First-principles data

- NBN adsorbed on the Rh (111) facet: rev-vdW-DF2 shortest N-Rh distance (adsorbate N, surface Rh) 2.02 Å, shortest B-Rh distance (adsorbate B, surface Rh) 2.10 Å, longest intra-adsorbate N-B bond length 1.41 Å